DFT results

* tin disulfide (No. 166): rVV10 conduction-band effective mass 0.42 m_0